Calculated properties

formula	method	average plasma frequency ωp [eV]
tetragonal Heusler Rh2MnSb	r²SCAN, from the Fermi surface	5.45